Calculated properties

formula, symmetry, case, method, remark, "d_min(Li–O), q = +1 [Å]", Li dopant offset from the lattice site at q = +1 [Å], "d_min(Li–O), q = -1 [Å]", Li dopant offset from the lattice site at q = -1 [Å], "d_min(Li–O), q = -4 [Å]", Li dopant offset from the lattice site at q = -4 [Å]
B-Nb₂O₅, "C2/c, #15", Li dopant on a Nb site (LiNb), DD-RSH-CAM, this charge state isn't settled, 1.84, 0.72, 1.90, 0.46, 1.92, 0.07